## Mg2CdZnO4 (I-42m), Tb_{Cd} center, growth conditions most conducive to defect formation
r²SCAN with HSE06 band edges results
remark: further charges may be stable
formation energy ΔE_f with the Fermi level at the center of the bandgap: -0.17 eV

## Ga-1212 (Sr2PrCu2GaO7), (611) slab, O termination above 2 O, O and O and, on the other side, 2 O termination above 3 O
r²SCAN results
average surface formation energy: 1.09 J/m²
mean surface stress (f_xx + f_yy)/2 (tension positive): 0.9 N/m

## TlMo6S8 (R-3), (10-11) surface, ending in Tl over S
r²SCAN results
electron work function: 4.2 eV

## L12 Pt3Zn (Pm-3m), (111) slab, Pt3Zn termination above Pt3Zn
r²SCAN results
Pt surface-atom displacement along the outward normal, referenced to the slab center: -0.04 Å
Zn surface-atom displacement along the outward normal, referenced to the slab center: -0.01 Å

## beta-Ga2O3 (C2/m), Ta_{Ga} center, Wyckoff position 4i (0.34, 0, 0.19), at the chemical potential limit that most favours the defect
r²SCAN with HSE06 band edges results
remark: further charges may be stable
formation energy ΔE_f with the Fermi level at the center of the bandgap: -1.29 eV

## CaLu2O4 (Pnma), (100) slab, Ca termination above O, from the bulk band edges
HSE results
electron affinity (EA): -0.1 eV

## CdZnSe2 (Cm), interstitial Se, in the growth that favours it most
r²SCAN+rVV10 with HSE06 band edges results
energy of formation for net charge +2 with the electron chemical potential at the VBM: 1.56 eV
energy of formation for net charge +1 with the electron chemical potential at the VBM: 1.52 eV
energy of formation for net charge 0 with the electron chemical potential at the VBM: 1.83 eV
energy of formation for net charge -1 with the electron chemical potential at the VBM: 4.36 eV
energy of formation for net charge -2 with the electron chemical potential at the VBM: 6.46 eV

## CaIr2P2 (P3221), H_{i} center
DD-RSH-CAM results
(+/0) charge transition level above the VBM: 0.59 eV
(+/0) charge transition level below the CBM: 0.00 eV

## wurtzite BeO, F hopping between interstitial positions, charge state -1
HSE results
remark: this method missed its lab check
migration barrier in the (0 0 1) plane: 0.47 eV

## zinc blende GaAs, B hopping between interstitial positions, charge state +1
RPA+ on HSE06's orbitals results
ΔE_m for three-dimensional migration: 0.66 eV

## MoO0.256S1.744 (R3m), randomly substituted solid solution
r²SCAN+rVV10 results
formation enthalpy: -1.1 eV atom⁻¹

## Zn2MnPd2O8 (C2/m), (100) slab, Zn termination above 4 O
r²SCAN results
magnetization integrated within the sphere around each topmost Mn atom: 2.50 Bohr magnetons

## tetragonal Cu3AsS4, (102) slab, Cu3AsS4 termination above Cu3AsS4
r²SCAN results
As surface-atom displacement along the outward normal, referenced to the slab center: 0.15 Å

## InAl3Sb4 (P-43m), Sb_{Al} center, growth conditions most conducive to defect formation
r²SCAN+rVV10 with HSE06 band edges results
energy of formation for net charge +2 with the electron chemical potential at the VBM: 0.36 eV
energy of formation for net charge +1 with the electron chemical potential at the VBM: 0.77 eV
energy of formation for net charge 0 with the electron chemical potential at the VBM: 1.57 eV
energy of formation for net charge -1 with the electron chemical potential at the VBM: 3.13 eV
energy of formation for net charge -2 with the electron chemical potential at the VBM: 4.80 eV

## In1.5Sc4.5WO12 (R-3), randomly substituted solid solution
HSE results
computed SOC-corrected band gap: 4.51 eV

## BaLa2Te4 (Cmcm), (100) surface, ending in BaLa2Te4 over BaLa2Te4
r²SCAN+rVV10 results
E − E_VBM of occupied surface states: 0.15 eV
isotropic surface stress f (tensile positive): 0.3 N/m